DFT results

With GGA-PBE, we obtain for a Sn-for-Ga substitution in chalcopyrite CuGaSe2 (1 of 8 replaced) a ΔE_sub of 1.23 eV.
Calculations on the (111) surface of LiCd (Fd-3m) (11.2 Å film) with LDA yield a γ_surf of 0.74 J/m².
Calculations on the (100) facet of Cu5 Ni2 (C2/m, #12) (12.4 Å slab) with GGA-PBEsol yield a γ_surf of 2.05 J/m².
With PBE0@PBE, we obtain for B1 C15 Li16 (Fmm2, #42) (remark: doubtful) a calculated largest energy gap near the Fermi level of 2.864 eV.
Calculations on As1 Ga6 N3 P2 (P3m1, #156) with r²SCAN yield a cell length a of 3.543 angstrom and a c-axis length of 17.61 angstrom.
Calculations on a 2D form of Pb1 Se1 with optB88-vdW yield a CBM depth below vacuum of 3.25 eV.
With mBJ, we obtain for an Au-for-Cd substitution (next to 1 S and 3 Se) in Cd2 S3 Se1 Zn2 (P3m1, #156) (1 of 8 replaced) (remark: doubtful: the moment doesn't fit the electron count, so bands are partly filled on this k-mesh) a total spin magnetic moment of the cell of 0.778 Bohr magnetons and a maximum spin magnetic moment on a single atom of 0.167 Bohr magnetons.
With GGA-PBEsol, we obtain for a Pd-for-Pt substitution in L11 PtCu (1 of 16 replaced) a ΔE_sub of 0.13 eV.
With r²SCAN, we obtain for the (100) surface of Cd2SeTe (Pmn21) (4.4 Å film) a CBM depth below vacuum of 3.38 eV.
With r2SCAN+D3(BJ), we obtain for Ba1 Hf1 O6 Sr1 Ti1 (Pmm2, #25) a ΔH_f of -3.57 eV per atom.
With SevenNet-l3i5 (machine-learned potential), we obtain for Cu substituting for Au in Au (Im-3m) (1 in 32) a ΔE_sub of -0.01 eV.
Calculations on the (010) surface of InAl2AsSb2 (Cm) (6.6 Å film) with PBE+D4 yield a CBM depth below vacuum of 4.67 eV.
Calculations on Hf3TiSe8 (C2/m) with LDA (remark: doubtful: it includes the strain energy of another functional's geometry) yield a ΔH_f of -1.26 eV per atom.
With GGA-PBE, we obtain for Al1 Ga1 O4 Zn1 (Imma, #74) a volume per atom of 10.3 Å³/atom.
With GGA-PBE, we obtain for the (11-20) facet of Ga4 In1 Sb5 (R3m, #160) (6.7 Å slab) a ⟨d_NN⟩ of 2.705 angstrom, a slab thickness between the outermost nuclei of 5.300 angstrom and a shortest nearest-neighbor distance of 2.670 angstrom.
With HSE06@PBE, we obtain for the (010) surface of NaLiSb2Se4 (Cm) (11.5 Å film) a CBM depth below vacuum of 4.14 eV.
Calculations on a Cd-for-Na substitution in Ba1 Br1 N1 Na2 (P4/mmm, #123) (25% Cd substitution) with GGA-PBEsol yield a density of electronic states g(E) within roughly 0.4 eV on either side of the Fermi level of 0.189 states/eV per atom.
Calculations on a neutral S vacancy defect (5-fold site) in La4 Mg1 O1 S6 (P63mc, #186) (24-atom supercell, referenced to the pure elements) with r²SCAN yield a ΔE_f of 4.46 eV.
Calculations on La1 Si2 Zn3 (P6/mmm, #191) with PBE+D4+U yield a density of electronic states g(E) within roughly 0.4 eV on either side of the Fermi level of 0.444 states/eV per atom.
Calculations on As3 Mo2 P1 (Cm, #8) with GGA-PBEsol yield a cell length a of 8.907 angstrom, a lattice constant b of 3.247 angstrom, a c-axis length of 7.628 angstrom and a lattice angle β of the conventional cell of 119.7 deg.
With GGA-PBE, we obtain for HfZrCN (P3m1) a C33 of 529.2 GPa and a C44 of 106.3 GPa.
With GGA-PBE, we obtain for the (11-20) facet of As1 Ga1 In1 P1 (R3m, #160) (6.2 Å slab) an ionisation energy of 5.13 eV.
With optB86b-vdW, we obtain for the (11-20) facet of C2 Ge3 Si3 Sn2 (R3m, #160) (7.4 Å slab) (remark: doubtful: it includes the strain energy of another functional's geometry) a γ_surf of 0.64 J/m².
With PBE+D3(BJ), we obtain for a 2D form of Ga2 Se1 Te1 (remark: doubtful) an ionisation energy of 5.45 eV.
Calculations on Al1 In1 P2 (P-4m2, #115) with CHGNet 0.3.0 (machine-learned potential) yield a Hill shear modulus of 8.25 GPa, a Hill Young's modulus E_H of 23.65 GPa, an E_mix (ref. InP and AlP, both F-43m) of -25.31 meV atom⁻¹, a Voigt-Reuss-Hill Poisson ratio ν_VRH of 0.433, a polycrystalline longitudinal sound velocity of 4.372 km s⁻¹ and a transverse wave speed c_T in a polycrystalline solid of 1.499 km s⁻¹.
Calculations on an Au-for-Ni substitution in hexagonal MnNiGe (P63/mmc, #194) (8.33% Au substitution) with GGA-PBE yield a density of electronic states g(E) within roughly 0.4 eV on either side of the Fermi level of 0.675 states/eV per atom, a spin polarisation near the Fermi level of -16.55 %, a total spin magnetic moment of the cell of 35.61 Bohr magnetons and a maximum spin magnetic moment on a single atom of 2.925 Bohr magnetons.
With WC, we obtain for the (11-20) facet of As1 B1 Ga1 Sb1 (R3m, #160) (7.7 Å slab) (remark: doubtful: it includes the strain energy of another functional's geometry) a γ_surf of 0.76 J/m².
With HSE06@PBE, we obtain for the (100) facet of Br2 Cl3 Na5 (C2/m, #12) (18.2 Å slab) a calculated bandgap energy of 5.66 eV.
With GGA-PBE, we obtain for Na2Ga2Si3GeO12 (P1) (remark: doubtful: it includes the strain energy of another functional's geometry) an E_mix (ref. NaGaSi2O6 and NaGaGe2O6, both C2/c) of 4.306 meV atom⁻¹.
With r2SCAN+D3(BJ), we obtain for Lu2S3 (R-3c) (remark: doubtful: it includes the strain energy of another functional's geometry) a ΔH_f of -2.41 eV per atom.
With GGA-PBEsol, we obtain for the (11-20) facet of B1 In1 P2 (R3m, #160) (5.4 Å slab) a calculated minimum direct energy gap of 0.427 eV.
With MACE-MPA-0 (machine-learned potential), we obtain for the (110) facet of monoclinic Nb6C5 (C2/m, #12) (9.0 Å slab) a γ_surf of 2.27 J/m².